Crystal; Symmetry; Functional; Im ε_inter at ħω = 0.5 eV; Im ε_inter at ħω = 0.75 eV; Im ε_inter at ħω = 1 eV; Im ε_inter at ħω = 1.25 eV; Im ε_inter at ħω = 1.5 eV; Im ε_inter at ħω = 2 eV
ZrPdAs2; No. 129; DFT (r2SCAN); 62; 40; 40; 40; 35; 20